First-principles data

zinc-blende GaP [F-43m], on the r2SCAN structure; CAM-B3LYP; theoretical least direct gap: 5.28 eV; vs observed: smallest direct gap = 2.8 eV (zincblende, 0 K)
inverse Heusler Fe2CoGa; optB88-vdW; spin moment of Fe: 2.56 μB; spin moment of Co: 1.07 μB